Simulation summary

Task: estimate the r²SCAN result for a magnesium–boron defect pair (MgSi–BC) in 4H-silicon carbide (on the quasi-cubic site of C and the quasi-cubic site of Si, net spin 1 μB at charge -2 and 0 μB at charge -3) (remark: the pair isn't bound at some charges; one charge would lose its carrier to a band; such energies were too low in their lab check).
Answer: vertical photoionization energy for electron emission from charge state -3 0.27 eV and vertical optical emission energy, defect to valence band, charge -3 before capture 2.34 eV

Task: estimate the DD-r²SCAN result for a vacancy of O next to interstitial H in HfZrO4 (Pc) (on the O site with 2 Hf + 2 Zr neighbours at a mean 2.19 Å, net spin 0 μB at charge -1 and 1 μB at charge -2, in a metastable form at charge -2) (remark: such values missed their lab check).
Answer: vertical photoionization energy for electron emission from charge state -2 1.50 eV

Task: estimate the r²SCAN result for a vacancy–carbon defect pair (VN–CSi) in beta-silicon nitride (on N bonded to 3 Si at 1.74 Å on average, magnetization 0 μB per cell at charge -1 and 1 μB per cell at charge -2, not the lowest-energy form at charge -2) (remark: such energies were too low in their lab check).
Answer: vertical photoionization energy for electron emission from charge state -2 1.21 eV and vertical optical emission energy, defect to valence band, charge -2 before capture 3.78 eV

Q: What does HSE06 give for magnesium at the indium position (MgIn) in cubic indium oxide (In site type: 6 × O at mean 2.19 Å, spin polarization 2 μB at q = +1 and 1 μB at q = 0) (remark: the same atoms are lower as another defect; the host also self-traps holes; such energies were too low in their lab check)?
A: The vertical optical ionization energy, hole to the valence band, initial charge state +1 is 1.58 eV.

Q: What does HSE06 give for Si on Hf's site next to Si on Hf's site in monoclinic HfO2 (P21/c) (net spin 0 μB at charge -2 and 1 μB at charge -3, in a metastable form at charge -2) (remark: a lower electronic state was found; one charge is never the lowest (negative U); the pair isn't bound at some charges; such energies were too low in their lab check)?
A: The vertical photoionization energy for electron emission from charge state -3 is 2.36 eV.

Q: What does HISS give for germanium at the yttrium position (GeY) in cubic yttrium oxide (Ia-3) (Y site type: 6 × O at mean 2.28 Å, spin polarization 0 μB at q = +1 and 1 μB at q = 0) (remark: one charge is never the lowest (negative U); such values missed their lab check)?
A: The vertical photoionization energy for electron emission from charge state 0 is 4.22 eV.

Q: What does HISS give for Al on Ti's site in rutile TiO2 (P42/mnm) (net spin 2 μB at charge +1 and 1 μB at charge 0) (remark: depends on the cell's size; the host also self-traps holes; such values missed their lab check)?
A: The vertical optical ionization energy, hole to the valence band, initial charge state +1 is 2.50 eV.

Task: estimate the r²SCAN result for Pt on Zn's site in wurtzite ZnO (P63mc) (net spin 0 μB at charge 0 and 1 μB at charge -1, in a metastable form at charge 0) (remark: one charge would lose its carrier to a band; such energies were too low in their lab check).
Answer: vertical photoionization energy for electron emission from charge state -1 0.62 eV and vertical optical emission energy, defect to valence band, charge -1 before capture 0.64 eV

Task: estimate the HSE06 result for Cd on Ga's site in beta-Ga2O3 (C2/m) (on the Ga site with 6 O neighbours at a mean 2.00 Å, net spin 2 μB at charge +1 and 1 μB at charge 0) (remark: the host also self-traps holes; such energies were too low in their lab check).
Answer: vertical optical ionization energy, hole to the valence band, initial charge state +1 1.31 eV

Task: estimate the HSE06 result for iron at the zirconium position (FeZr) in monoclinic zirconia (N↑ − N↓ equivalent to 6 μB at q = +2 and 5 μB at q = +1) (remark: the host also self-traps holes; such energies were too low in their lab check).
Answer: vertical optical ionization energy, hole to the valence band, initial charge state +2 1.61 eV

Task: estimate the r²SCAN result for a fluorine–antimony defect pair (F_i–Sb_Si) in diamond cubic silicon (Fd-3m) (N↑ − N↓ equivalent to 0 μB at q = +2 and 1 μB at q = +1) (remark: one charge is never the lowest (negative U); the pair isn't bound at some charges; such energies were too low in their lab check).
Answer: vertical photoionization energy for electron emission from charge state +1 0.41 eV and vertical optical emission energy, defect to valence band, charge +1 before capture 0.36 eV